Simulation summary

Compound & Space group & System & Method & Result \\
\hline
Al4AsP3 & R3m, #160 & (11-20) face, t_film = 7.9 Å & PBE+D3 & ionization potential 5.8 eV \\
Al3As2P & I-4m2, #119 & (1 0 0) face, t_film = 4.0 Å & PBEsol & electron affinity 3.8 eV \\